r2SCAN predicts that La2MgIr3P4 in P-4m2 has a reflectivity at 450 nm of 36 %, a reflectivity at 550 nm of 37 %, a reflectivity at 633 nm of 38 % and a reflectivity at 650 nm of 39 %.